crystal; symmetry; functional; m_e* [mₑ]
MgCoSnO4; #74; r²SCAN+U; 0.34